{"formula": "MoH3F3", "sg": "R3m, #160", "xc": "rev-vdW-DF2", "V/N [Å³ per atom]": 8.4}
{"formula": "AgGa3AsPSe2", "sg": "P1", "xc": "OFR2", "remark": "doubtful: it includes the strain energy of another functional's geometry", "ΔE vs. Pmm2 order [meV per atom]": -0.954}